Relaxed structures from a DFT study of an extra O atom in amorphous Ni60Nb40

They can include metastable forms, forms that only their symmetry keeps from distorting, and reference structures, such as a clean host or a free molecule. Many lattices were held, and may come from another functional. Learned potentials proposed many of the starting structures, and made any amorphous part.

A cell of the glass with one added O atom (40 Nb, 60 Ni and 1 O atoms), relaxed in r2SCAN:
101
Lattice="11.0679 -0.1387 -0.0355 -0.1379 11.0524 0.0038 -0.0353 0.0043 11.0333" pbc="T T T"
Nb 10.111 1.89 0.211
Nb 5.233 5.842 0.244
Ni 10.928 10.604 0.555
Nb 7.464 1.307 0.671
Nb 4.677 8.852 0.692
Nb 2.315 6.629 0.825
Nb 7.018 4.105 0.918
Nb 9.191 8.364 0.996
Nb 2.365 10.694 0.965
Ni 7.143 9.921 1.27
Ni 5.191 0.265 1.359
Ni 0.95 8.634 1.372
Nb 9.688 4.493 1.46
Ni 6.664 7.519 1.466
Nb 1.332 3.959 1.661
Ni 4.118 4.27 1.8
Ni 3.291 1.911 1.935
Ni 0.953 1.396 2.018
Ni 10.785 6.561 2.21
Ni 8.337 6.311 2.471
Ni 4.539 6.689 2.537
Nb 9.596 0.322 2.587
Ni 5.598 2.433 2.628
Ni 8.098 2.63 2.745
Ni 3.17 8.711 2.816
Ni 10.492 2.718 3.104
Ni 10.401 8.85 3.069
Ni 5.562 9.132 3.066
Ni 6.539 4.745 3.21
Ni 2.615 5.327 3.21
Ni 7.967 8.944 3.242
Nb 3.988 0.021 3.545
Nb 6.879 0.369 3.561
Nb 1.19 10.356 3.618
Ni 0.257 4.992 3.895
Nb 1.443 7.287 3.864
Nb 2.079 2.68 3.988
Nb 6.484 7.066 4.196
Nb 8.807 4.53 4.437
Nb 4.493 4.244 4.45
Nb 9.404 7.235 4.585
Ni 0.17 1.169 4.792
Ni 6.801 2.921 4.834
Ni 8.993 1.865 4.866
Ni 3.816 6.853 4.862
Nb 9.354 10.268 5.046
Ni 4.771 1.662 5.127
Ni 5.195 10.182 5.427
Ni 2.439 0.772 5.495
Ni 2.024 4.971 5.499
Ni 0.29 8.574 5.506
Ni 2.785 9.264 5.49
Ni 7.262 9.095 5.661
Ni 6.491 5.153 5.881
Nb 0.026 3.398 6.029
Ni 10.783 5.786 6.171
Nb 7.192 0.783 6.317
Ni 3.087 2.933 6.397
Nb 5.031 8.047 6.661
Ni 4.09 5.296 6.806
Nb 2.053 6.994 6.811
Nb 8.138 6.838 6.923
Nb 0.665 10.519 6.907
Ni 9.939 1.107 6.966
Nb 5.503 3.09 7.148
Nb 8.419 3.559 7.059
Nb 3.862 0.049 7.314
Ni 10.753 7.768 7.609
Ni 1.337 1.754 7.678
Nb 8.922 9.67 7.739
Ni 6.352 10.028 7.831
Ni 2.34 8.923 8.067
Nb 2.003 4.343 8.191
O 6.078 7.145 8.209
Ni 5.653 1.105 8.638
Ni 3.456 2.178 8.738
Ni 10.623 2.841 8.655
Nb 10.056 5.473 8.664
Nb 6.903 5.348 8.828
Nb 8.286 1.331 8.879
Ni 10.717 0.352 9.143
Ni 4.576 4.345 9.074
Nb 4.014 6.815 9.092
Ni 4.439 9.337 9.076
Ni 1.391 6.601 9.304
Ni 1.874 10.941 9.263
Ni 9.1 7.715 9.38
Ni 6.635 3.031 9.607
Nb 6.788 8.281 9.827
Nb 0.167 9.109 9.778
Ni 8.833 3.808 10.041
Ni 4.061 0.246 10.238
Ni 6.244 10.651 10.203
Nb 1.564 2.055 10.396
Ni 0.361 4.46 10.447
Ni 2.531 8.631 10.391
Ni 8.711 10.273 10.385
Ni 2.799 4.519 10.604
Ni 8.174 6.155 10.936
Ni 10.727 6.651 10.908
Nb 4.638 2.566 11.009

A cell of the glass after its guest was taken out (40 Nb and 60 Ni atoms), relaxed in r2SCAN:
100
Lattice="11.0679 -0.1387 -0.0355 -0.1379 11.0524 0.0038 -0.0353 0.0043 11.0333" pbc="T T T"
Nb 5.281 5.813 0.137
Nb 10.074 1.913 0.218
Nb 7.418 1.299 0.637
Ni 10.915 10.617 0.587
Nb 4.676 8.83 0.686
Nb 2.326 6.64 0.847
Nb 7.023 4.114 0.926
Nb 9.171 8.35 0.989
Nb 2.364 10.717 0.982
Ni 7.138 9.91 1.274
Ni 5.169 0.265 1.351
Ni 6.661 7.5 1.428
Ni 0.957 8.647 1.379
Nb 9.716 4.509 1.456
Nb 1.359 3.95 1.676
Ni 4.124 4.28 1.773
Ni 0.949 1.408 2.025
Ni 3.3 1.907 1.956
Ni 10.795 6.578 2.222
Ni 8.32 6.29 2.422
Ni 4.56 6.665 2.491
Nb 9.587 0.333 2.595
Ni 5.597 2.429 2.628
Ni 8.095 2.614 2.72
Ni 3.182 8.698 2.817
Ni 5.567 9.108 3.041
Ni 10.494 2.729 3.114
Ni 10.409 8.885 3.055
Ni 6.526 4.753 3.211
Ni 2.64 5.34 3.22
Ni 7.966 8.945 3.242
Nb 4.007 -0.031 3.583
Nb 6.858 0.363 3.563
Nb 1.205 10.373 3.662
Ni 0.292 4.996 3.896
Nb 1.456 7.302 3.881
Nb 2.093 2.67 4.013
Nb 6.484 7.073 4.211
Nb 8.813 4.502 4.404
Nb 4.496 4.246 4.464
Nb 9.443 7.191 4.483
Ni 0.167 1.179 4.819
Ni 6.8 2.937 4.834
Ni 8.976 1.853 4.864
Ni 3.878 6.892 4.87
Ni 4.785 1.641 5.124
Nb 9.358 10.259 5.058
Ni 2.448 0.779 5.549
Ni 2.07 4.984 5.51
Ni 0.26 8.552 5.536
Ni 2.769 9.259 5.522
Ni 5.194 10.019 5.452
Ni 7.302 9.055 5.684
Ni 6.513 5.208 5.889
Nb 0.022 3.419 6.021
Ni 10.825 5.803 6.164
Nb 7.183 0.754 6.313
Ni 3.108 2.954 6.418
Ni 4.178 5.368 6.843
Nb 8.29 6.892 6.841
Nb 2.086 7.01 6.808
Nb 5.193 7.857 6.857
Nb 0.652 10.521 6.927
Ni 9.912 1.124 6.973
Nb 8.413 3.596 7.042
Nb 5.52 3.052 7.147
Nb 3.922 0.008 7.321
Ni 1.308 1.772 7.666
Ni 10.812 7.774 7.66
Nb 8.898 9.709 7.795
Ni 6.335 9.982 7.83
Ni 2.336 8.935 8.091
Nb 1.962 4.344 8.184
Nb 6.731 5.557 8.546
Ni 5.672 1.135 8.718
Ni 3.433 2.129 8.723
Ni 10.594 2.855 8.653
Nb 10.037 5.482 8.698
Nb 8.23 1.373 8.874
Ni 4.512 4.316 9.042
Nb 3.907 6.798 9.144
Ni 4.476 9.232 9.07
Ni 10.695 0.378 9.153
Ni 1.345 6.591 9.317
Ni 1.853 10.968 9.251
Ni 9.104 7.735 9.371
Ni 6.617 3.203 9.559
Nb 6.759 8.201 9.747
Nb 0.151 9.14 9.808
Ni 8.805 3.822 10.03
Ni 4.061 0.17 10.208
Ni 6.239 10.573 10.203
Nb 1.552 2.066 10.401
Ni 2.515 8.682 10.414
Ni 8.713 10.301 10.413
Ni 0.329 4.451 10.466
Ni 2.768 4.529 10.603
Ni 8.135 6.15 10.874
Ni 10.713 6.658 10.922
Nb 4.63 2.556 10.989

A cell of the glass with one added O atom (40 Nb, 60 Ni and 1 O atoms), relaxed in r2SCAN:
101
Lattice="11.0931 0.1045 -0.128 0.1028 10.8263 0.1063 -0.1289 0.1047 11.2088" pbc="T T T"
Ni 4.853 3.611 0.12
Ni 9.039 9.918 0.051
Ni 3.119 7.969 0.291
Ni 9.464 3.378 0.418
Ni 1.969 10.04 0.431
Nb 0.5 1.894 0.485
Ni 5.535 7.75 0.531
Nb 7.431 5.193 0.604
Ni 8.168 7.681 0.708
Nb 3.114 1.417 0.929
Nb 10.806 8.102 0.9
Ni 2.395 3.921 1.124
Ni 6.788 9.734 1.159
Nb 5.657 1.253 1.295
Ni 1.826 6.327 1.34
Nb 8.463 1.1 1.395
Nb 4.39 5.641 1.573
Nb 0.022 4.589 1.947
Ni 6.481 3.39 2.048
Nb 4.168 9.538 2.117
Ni 1.748 8.541 2.317
Nb 0.244 10.746 2.276
Ni 8.902 9.344 2.371
Ni 8.725 4.1 2.586
Ni 4.119 3.268 2.693
Ni 10.266 2.294 2.821
Nb 6.43 7.861 2.826
Ni 6.786 5.481 3.019
Nb 9.096 6.728 3.046
Nb 1.715 2.35 3.343
Ni 2.359 4.922 3.345
Ni 0.577 6.635 3.371
Ni 4.175 0.848 3.466
Ni 7.745 2.112 3.707
Nb 6.731 10.549 3.717
Nb 3.259 7.257 3.755
Ni 2.349 10.319 3.781
Ni 9.201 0.267 3.939
Ni 4.777 5.301 4.138
Nb 10.939 9.049 4.069
Nb 5.588 2.717 4.568
Nb 0.062 4.382 4.664
Ni 8.488 8.74 4.694
Ni 4.595 9.106 4.674
Nb 8.133 4.58 4.876
Ni 0.357 0.545 4.98
Ni 9.613 2.439 5.086
Nb 6.486 6.918 5.4
Nb 3.11 4.095 5.639
Ni 1.694 6.315 5.621
Ni 5.059 0.314 5.738
Nb 2.802 1.193 5.662
Nb 10.035 6.663 5.797
O 0.556 7.96 5.966
Nb 2.264 9.122 6.028
Ni 6.601 9.319 5.967
Nb 7.561 0.673 6.192
Ni 4.045 6.586 6.189
Ni 0.798 2.601 6.287
Ni 5.698 4.69 6.34
Ni 9.898 10.092 6.304
Ni 7.595 3.121 6.676
Ni 9.935 4.158 6.84
Ni 5.228 2.328 7.084
Ni 7.98 5.598 7.2
Nb 9.761 1.466 7.338
Nb 8.264 8.186 7.42
Nb 4.714 8.748 7.421
Ni 1.05 0.205 7.459
Ni 3.608 0.213 7.81
Ni 2.761 2.575 7.82
Nb 1.101 4.957 7.789
Ni 5.938 6.644 7.992
Ni 2.512 6.998 8.008
Nb 0.002 8.461 7.984
Ni 6.111 10.665 8.191
Nb 3.936 4.825 8.406
Ni 10.023 6.215 8.492
Ni 7.354 1.777 8.585
Ni 8.662 10.328 8.729
Nb 6.446 4.139 8.806
Nb 0.47 2.452 8.903
Nb 9.063 3.928 9.23
Nb 2.308 9.235 9.156
Nb 4.761 1.869 9.514
Ni 7.786 6.383 9.531
Ni 4.28 7.633 9.561
Ni 2.257 0.897 9.709
Ni 9.484 8.174 9.805
Nb 6.809 8.686 9.829
Nb 10.976 10.562 9.956
Ni 9.157 1.506 10.113
Ni 2.571 3.315 10.115
Ni 0.807 7.295 10.134
Ni 6.852 0.418 10.353
Ni 5.451 5.888 10.354
Ni 2.916 5.778 10.507
Nb 0.548 4.85 10.558
Nb 4.514 10.159 10.616
Ni 7.074 2.84 10.924
Ni 9.558 6.084 11.074

A cell of the glass with one added O atom (40 Nb, 60 Ni and 1 O atoms), relaxed in r2SCAN:
101
Lattice="11.0931 0.1045 -0.128 0.1028 10.8263 0.1063 -0.1289 0.1047 11.2088" pbc="T T T"
Ni 9.048 9.92 0.039
Ni 4.898 3.639 0.181
Ni 9.429 3.342 0.428
Ni 3.19 7.993 0.382
Nb 0.511 1.892 0.503
Ni 5.575 7.772 0.531
Ni 2.027 10.152 0.518
Nb 7.479 5.194 0.625
Ni 8.257 7.663 0.677
Nb 10.889 8.133 0.824
Nb 3.143 1.475 0.946
Ni 2.287 3.956 1.105
Ni 6.827 9.735 1.156
Nb 5.682 1.26 1.308
Nb 8.47 1.111 1.399
Ni 1.954 6.358 1.467
Nb 11.103 4.833 1.653
Nb 4.514 5.655 1.708
Ni 6.557 3.385 2.08
Nb 4.224 9.548 2.135
Ni 1.76 8.586 2.302
Nb 0.195 10.707 2.3
Ni 8.954 9.337 2.379
Ni 8.807 4.133 2.612
Ni 4.123 3.292 2.666
Ni 10.299 2.322 2.805
Nb 6.478 7.889 2.826
Nb 9.104 6.764 3.01
Ni 6.816 5.492 3.05
Nb 1.701 2.387 3.335
Ni 2.361 4.905 3.337
Ni 0.562 6.653 3.392
Ni 4.181 0.878 3.478
Ni 7.757 2.108 3.735
Ni 2.355 10.364 3.745
Nb 6.738 10.562 3.73
Nb 3.148 7.26 3.847
Ni 9.213 0.265 3.961
Ni 4.769 5.333 4.179
Nb 11.015 9.005 4.158
Nb 5.575 2.727 4.573
Nb 0.093 4.437 4.643
Ni 4.569 9.119 4.648
Ni 8.5 8.771 4.714
Nb 8.133 4.574 4.885
Ni 0.365 0.538 4.976
Ni 9.638 2.461 5.051
Nb 6.45 6.912 5.404
Nb 3.089 4.094 5.626
Nb 2.796 1.232 5.669
Ni 1.468 6.753 5.716
Ni 5.041 0.3 5.751
Nb 9.965 6.664 5.781
Nb 2.261 9.19 6.011
Ni 6.558 9.289 5.972
Nb 7.576 0.611 6.2
Ni 0.779 2.601 6.249
Ni 4.002 6.566 6.175
Ni 10.023 9.957 6.343
Ni 5.649 4.691 6.364
Ni 7.558 3.081 6.646
Ni 9.889 4.125 6.827
Ni 5.201 2.301 7.084
Ni 7.91 5.569 7.189
Nb 9.769 1.428 7.294
Nb 8.267 8.167 7.404
Ni 1.039 0.169 7.463
Nb 4.65 8.787 7.451
Nb 1.073 4.992 7.573
Ni 3.584 0.254 7.846
Ni 2.769 2.638 7.819
Nb 0.155 8.26 7.837
Ni 2.487 7.146 7.874
Ni 5.917 6.688 7.998
Ni 6.074 10.685 8.202
Nb 3.85 4.922 8.449
Ni 9.974 6.127 8.419
Ni 7.317 1.786 8.579
Ni 8.619 10.354 8.715
Nb 0.497 2.461 8.831
Nb 6.371 4.162 8.786
Nb 8.975 3.894 9.2
Nb 2.286 9.281 9.24
Nb 4.734 1.937 9.549
Ni 7.799 6.354 9.516
Ni 4.195 7.591 9.58
Ni 2.251 0.974 9.746
Ni 9.401 8.174 9.703
Nb 6.797 8.676 9.814
Nb 10.955 10.646 9.912
Ni 9.12 1.515 10.101
Ni 2.474 3.452 10.107
Nb 1.112 6.441 10.123
O 0.376 8.404 10.072
Ni 6.837 0.42 10.351
Ni 0.1 4.287 10.437
Ni 5.545 5.926 10.353
Nb 4.501 10.189 10.612
Ni 3.238 5.654 10.791
Ni 7.06 2.846 10.916
Ni 9.651 6.061 11.018

A cell of the glass after its guest was taken out (40 Nb and 60 Ni atoms), relaxed in r2SCAN:
100
Lattice="11.0931 0.1045 -0.128 0.1028 10.8263 0.1063 -0.1289 0.1047 11.2088" pbc="T T T"
Ni 9.036 9.924 0.031
Ni 4.899 3.608 0.173
Ni 3.154 7.941 0.317
Ni 9.489 3.34 0.413
Ni 1.933 10.002 0.393
Nb 0.506 1.847 0.486
Ni 5.548 7.749 0.503
Nb 7.417 5.181 0.626
Ni 8.182 7.657 0.645
Nb 3.099 1.381 0.942
Nb 10.723 8.123 0.995
Ni 2.282 3.886 1.112
Ni 6.811 9.72 1.153
Nb 5.647 1.227 1.292
Nb 8.455 1.121 1.421
Ni 1.832 6.301 1.391
Nb 4.378 5.64 1.58
Nb 11.075 4.776 1.72
Ni 6.543 3.327 2.057
Nb 4.211 9.515 2.132
Ni 1.754 8.546 2.276
Nb 0.245 10.72 2.327
Ni 8.916 9.353 2.392
Ni 4.119 3.275 2.645
Ni 8.754 4.094 2.58
Ni 10.282 2.31 2.824
Nb 6.437 7.804 2.781
Nb 9.063 6.73 3.038
Ni 6.769 5.396 3.073
Nb 1.697 2.371 3.329
Ni 2.354 4.891 3.322
Ni 0.559 6.63 3.413
Ni 4.188 0.852 3.461
Ni 2.371 10.332 3.739
Nb 6.731 10.516 3.736
Ni 7.762 2.112 3.762
Nb 3.13 7.255 3.814
Ni 9.211 0.256 3.965
Ni 4.732 5.356 4.123
Nb 11.024 9.005 4.162
Nb 5.568 2.743 4.56
Nb 0.132 4.43 4.698
Ni 8.505 8.75 4.712
Ni 4.652 9.025 4.677
Nb 8.206 4.575 4.891
Ni 0.382 0.551 4.992
Ni 9.669 2.452 5.082
Nb 6.501 6.923 5.391
Nb 2.825 1.269 5.649
Nb 3.093 4.134 5.631
Ni 5.055 0.288 5.73
Ni 1.485 6.756 5.728
Nb 9.988 6.671 5.79
Nb 2.309 9.215 5.989
Ni 4.033 6.614 6.144
Ni 6.631 9.308 6.055
Nb 7.578 0.666 6.194
Ni 0.804 2.627 6.306
Ni 5.688 4.711 6.316
Ni 9.98 10.018 6.328
Ni 7.585 3.116 6.658
Ni 9.93 4.155 6.868
Ni 5.211 2.329 7.076
Ni 7.949 5.576 7.219
Nb 9.787 1.468 7.337
Nb 4.686 8.804 7.436
Ni 1.045 0.253 7.455
Nb 8.311 8.136 7.471
Nb 1.102 5.054 7.677
Ni 3.608 0.284 7.81
Ni 2.743 2.626 7.826
Nb 0.164 8.329 7.758
Ni 2.525 7.114 7.894
Ni 5.932 6.686 7.987
Ni 6.087 10.725 8.202
Nb 3.911 4.862 8.399
Ni 10.026 6.177 8.495
Ni 7.359 1.808 8.59
Ni 8.627 10.343 8.709
Nb 6.419 4.17 8.795
Nb 0.473 2.536 8.936
Nb 2.318 9.313 9.111
Nb 9.039 3.934 9.249
Nb 4.733 1.93 9.539
Ni 4.216 7.603 9.547
Ni 7.779 6.383 9.561
Ni 2.229 0.931 9.712
Ni 9.551 8.184 9.769
Nb 6.782 8.71 9.79
Nb 10.962 10.473 9.871
Ni 9.181 1.485 10.104
Ni 2.541 3.328 10.134
Nb 0.918 7.005 10.194
Ni 6.843 0.431 10.35
Ni 5.413 5.88 10.361
Ni 0.374 4.558 10.512
Ni 2.932 5.616 10.598
Nb 4.515 10.168 10.62
Ni 7.089 2.834 10.917
Ni 9.633 6.054 11.076

A cell of the glass with one added O atom (40 Nb, 60 Ni and 1 O atoms), relaxed in r2SCAN:
101
Lattice="10.8289 0.3283 -0.2934 0.3287 11.1698 0.2056 -0.2944 0.2072 11.2155" pbc="T T T"
Ni 8.249 4.122 0.007
Nb 2.699 0.801 0.064
Ni 8.99 6.493 0.122
Ni 3.831 9.527 0.084
Ni 0.384 6.98 0.339
Ni 6.55 5.898 0.6
Ni 4.243 4.881 0.662
Nb 7.038 1.396 0.906
Ni 9.408 8.902 0.948
Ni 4.517 2.441 1.016
Nb 10.623 4.607 0.986
Ni 3.054 7.47 1.014
Ni 2.279 3.269 1.252
Ni 5.18 11.265 1.417
Ni 5.34 8.459 1.647
Ni 7.386 10.017 1.629
Nb 0.524 1.408 1.665
Ni 9.633 11.363 1.72
Ni 9.002 2.742 2.034
Nb 1.029 8.78 1.991
Nb 6.426 3.844 2.146
Ni 8.501 5.187 2.17
Ni 10.242 7.083 2.321
Nb 7.721 7.493 2.292
Ni 3.238 10.05 2.306
Nb 1.967 5.661 2.366
Nb 4.991 6.003 2.759
Nb 3.029 1.215 3.142
Ni 3.803 3.718 3.076
Ni 5.464 1.774 3.157
Ni 7.46 0.408 3.352
Nb 9.43 9.672 3.55
Nb 5.633 10.17 3.524
Ni 1.144 10.666 3.454
Ni 9.766 1.2 3.643
Ni 1.364 3.25 3.575
Nb 3.553 7.862 3.708
Nb 10.275 5.181 3.984
Ni 6.223 7.876 4.133
Ni 7.608 2.686 4.15
Ni 7.272 5.496 4.258
Nb 0.806 7.585 4.621
Ni 8.972 7.362 4.664
Nb 2.584 5.263 4.903
Nb 5.492 3.821 5.04
Ni 9.588 3.111 5.212
Ni 7.62 9.654 5.196
O 4.513 10.904 5.161
Nb 2.706 9.888 5.255
Nb 0.909 1.404 5.353
Ni 4.996 6.25 5.412
Ni 3.227 2.742 5.467
Ni 0.236 10.118 5.532
Nb 5.836 0.886 5.569
Nb 8.749 0.678 5.93
Ni 1.018 3.715 6.189
Ni 3.068 7.422 6.253
Nb 7.067 7.264 6.417
Nb 5.241 9.171 6.421
Ni 7.396 2.757 6.633
Nb 8.465 4.974 6.573
Ni 3.148 0.603 6.657
Nb 9.7 8.986 6.681
Nb 0.225 6.039 6.85
Ni 3.456 4.79 7.091
Ni 1.358 8.514 7.287
Ni 5.947 4.879 7.376
Ni 7.604 10.178 7.559
Nb 10.209 2.804 7.698
Nb 4.865 2.622 7.776
Ni 4.858 6.932 7.803
Nb 1.065 10.876 7.798
Ni 8.875 7.119 8.045
Nb 2.155 2.322 8.132
Ni 5.32 11.044 8.206
Ni 3.645 9.04 8.368
Ni 1.427 4.647 8.544
Nb 7.139 1.184 8.618
Ni 2.548 6.867 8.569
Ni 9.668 11.174 8.716
Ni 7.73 3.715 8.792
Ni 6.285 8.622 8.759
Ni 0.24 7.167 9.112
Ni 4.195 5.218 9.312
Nb 9.827 5.186 9.344
Ni 3.17 11.133 9.268
Nb 6.961 6.212 9.358
Nb 8.966 8.884 9.7
Ni 0.505 0.795 9.764
Ni 4.63 1.454 10.046
Nb 1.53 9.041 10.075
Ni 3.075 3.36 10.215
Ni 0.672 3.112 10.45
Nb 5.697 3.67 10.385
Nb 4.463 7.467 10.367
Nb 9.196 2.193 10.488
Nb 5.796 10.354 10.526
Nb 1.812 5.615 10.731
Ni 8.27 11.044 10.864
Ni 10.626 10.706 11.024
Ni 6.9 8.31 11.135

A cell of the glass with one added O atom (40 Nb, 60 Ni and 1 O atoms), relaxed in r2SCAN:
101
Lattice="10.8289 0.3283 -0.2934 0.3287 11.1698 0.2056 -0.2944 0.2072 11.2155" pbc="T T T"
Ni 8.239 4.024 -0.041
Ni 8.867 6.453 0.13
Ni 0.266 6.948 0.209
Ni 3.608 9.564 0.172
Ni 4.202 4.883 0.646
Ni 6.507 5.861 0.58
Nb 6.98 1.288 0.696
Nb 10.584 4.685 0.826
Ni 4.519 2.45 0.931
Ni 9.321 8.788 0.922
Ni 3.105 7.367 1.038
Ni 1.245 10.932 1.073
Ni 2.267 3.24 1.223
Ni 5.115 11.267 1.427
Ni 5.317 8.508 1.639
Ni 7.323 9.97 1.609
Ni 9.633 11.261 1.558
Ni 8.793 2.585 1.941
Nb 1.012 8.604 1.972
Nb 0.379 1.769 2.139
Nb 6.397 3.809 2.096
Ni 8.51 5.062 2.17
Nb 1.958 5.604 2.336
Ni 10.19 6.956 2.277
Nb 7.68 7.395 2.269
Ni 3.223 10.034 2.399
Nb 4.988 6.006 2.765
Ni 3.853 3.693 3.007
Nb 3.034 1.187 3.132
Ni 5.443 1.728 3.077
Ni 7.407 0.386 3.251
Ni 1.103 10.647 3.441
Nb 9.404 9.601 3.457
Ni 9.64 1.056 3.606
Nb 5.567 10.166 3.6
Ni 1.542 3.314 3.665
Nb 3.604 7.9 3.735
Nb 10.28 5.057 3.96
Ni 7.558 2.635 4.106
Ni 6.272 7.834 4.151
Ni 7.314 5.449 4.307
Nb 0.81 7.579 4.519
Ni 9.046 7.27 4.674
Nb 2.691 5.253 4.893
Nb 5.487 3.816 4.993
Ni 7.631 9.616 5.112
Ni 9.52 3.041 5.219
Nb 0.834 1.365 5.296
Nb 2.742 9.934 5.266
Ni 5.076 6.248 5.423
Nb 5.641 0.843 5.472
Ni 3.233 2.663 5.458
Ni 0.173 10.031 5.508
Nb 8.644 0.589 5.888
Ni 1.02 3.665 6.161
Ni 3.089 7.397 6.216
Nb 5.215 9.157 6.356
Ni 3.162 0.479 6.541
Nb 7.176 7.319 6.495
Ni 7.386 2.752 6.568
Nb 8.622 5.019 6.65
Nb 0.538 6.078 6.666
Nb 9.687 8.818 6.723
Ni 3.379 4.707 7.136
Ni 6.029 4.858 7.292
Ni 1.39 8.52 7.251
Ni 7.528 10.111 7.462
Nb 4.869 2.645 7.699
Nb 10.153 2.706 7.693
Ni 4.865 6.915 7.748
Nb 0.933 10.834 7.742
Nb 2.13 2.231 8.069
O 8.546 6.761 8.094
Ni 5.277 11.038 8.125
Ni 3.604 8.987 8.303
Ni 1.294 4.551 8.514
Ni 2.56 6.779 8.508
Nb 7.09 1.146 8.572
Ni 9.546 11.068 8.627
Ni 7.752 3.623 8.766
Ni 6.105 8.703 8.757
Ni 0.238 7.097 8.964
Ni 3.126 11.071 9.219
Ni 4.271 5.252 9.287
Nb 9.734 5.256 9.271
Nb 6.903 6.202 9.346
Nb 8.856 8.538 9.452
Ni 0.445 0.648 9.736
Ni 4.606 1.478 9.915
Nb 1.54 8.929 9.971
Ni 3.038 3.426 10.099
Nb 5.705 3.668 10.333
Ni 0.598 3.039 10.418
Nb 4.422 7.48 10.382
Nb 9.249 2.041 10.503
Nb 5.563 10.344 10.525
Nb 1.768 5.607 10.669
Ni 10.38 10.234 10.691
Ni 8.096 10.805 10.705
Nb 2.425 1.17 11.147
Ni 6.83 8.334 11.098

A cell of the glass after its guest was taken out (40 Nb and 60 Ni atoms), relaxed in r2SCAN:
100
Lattice="10.8289 0.3283 -0.2934 0.3287 11.1698 0.2056 -0.2944 0.2072 11.2155" pbc="T T T"
Ni 8.243 3.997 -0.03
Ni 8.863 6.449 0.1
Ni 0.25 6.957 0.194
Ni 3.616 9.557 0.167
Ni 6.519 5.843 0.571
Nb 6.977 1.28 0.674
Ni 4.202 4.888 0.653
Nb 10.59 4.687 0.796
Ni 4.526 2.45 0.932
Ni 9.312 8.782 0.913
Ni 3.108 7.367 1.045
Ni 1.225 10.922 1.062
Ni 2.268 3.239 1.224
Ni 5.12 11.262 1.419
Ni 5.317 8.508 1.647
Ni 7.321 9.961 1.599
Ni 9.629 11.255 1.554
Ni 8.77 2.557 1.949
Nb 1.005 8.6 1.97
Nb 0.372 1.77 2.128
Nb 6.399 3.815 2.109
Ni 8.532 5.044 2.18
Nb 1.96 5.606 2.341
Ni 10.187 6.955 2.271
Nb 7.686 7.372 2.269
Ni 3.221 10.034 2.394
Nb 5.008 6.009 2.77
Ni 3.853 3.691 3.009
Nb 3.033 1.181 3.129
Ni 5.443 1.725 3.073
Ni 7.412 0.39 3.228
Ni 1.1 10.646 3.438
Nb 9.39 9.602 3.451
Ni 9.639 1.053 3.616
Nb 5.574 10.159 3.595
Ni 1.538 3.311 3.666
Nb 3.615 7.895 3.733
Nb 10.304 5.079 3.959
Ni 7.558 2.619 4.119
Ni 6.33 7.831 4.177
Ni 7.34 5.412 4.344
Nb 0.807 7.584 4.525
Ni 9.025 7.289 4.676
Nb 2.698 5.249 4.885
Nb 5.484 3.804 4.994
Ni 7.631 9.675 5.141
Ni 9.513 3.092 5.234
Nb 0.821 1.378 5.296
Nb 2.752 9.933 5.27
Ni 5.098 6.251 5.43
Nb 5.633 0.84 5.472
Ni 3.233 2.658 5.458
Ni 0.178 10.044 5.51
Nb 8.637 0.619 5.895
Ni 1.038 3.676 6.169
Ni 3.072 7.377 6.208
Nb 5.23 9.12 6.348
Ni 3.153 0.484 6.544
Ni 7.4 2.793 6.564
Nb 7.184 7.362 6.564
Nb 8.652 5.111 6.731
Nb 0.482 6.066 6.701
Nb 9.673 8.821 6.693
Ni 3.401 4.723 7.113
Ni 1.376 8.518 7.229
Ni 6.065 4.891 7.281
Ni 7.53 10.114 7.489
Nb 4.891 2.67 7.703
Nb 10.162 2.706 7.695
Nb 0.946 10.834 7.744
Ni 4.84 6.905 7.759
Nb 2.144 2.232 8.071
Ni 5.272 11.026 8.108
Ni 3.597 8.99 8.277
Ni 1.339 4.548 8.52
Ni 2.516 6.8 8.513
Nb 7.082 1.158 8.564
Ni 9.548 11.084 8.616
Ni 7.749 3.619 8.767
Ni 6.113 8.663 8.764
Ni 0.125 7.105 8.931
Ni 3.135 11.068 9.224
Ni 4.218 5.25 9.287
Nb 9.74 5.281 9.277
Nb 6.92 6.184 9.322
Nb 8.798 8.508 9.433
Ni 0.45 0.633 9.735
Ni 4.617 1.485 9.914
Nb 1.551 8.893 9.963
Ni 3.039 3.416 10.119
Nb 5.692 3.707 10.337
Ni 0.613 3.025 10.405
Nb 4.424 7.464 10.384
Nb 9.258 2.026 10.505
Nb 5.57 10.338 10.506
Nb 1.773 5.613 10.676
Ni 10.388 10.185 10.66
Ni 8.108 10.808 10.699
Ni 6.813 8.317 11.106
Nb 2.425 1.162 11.153
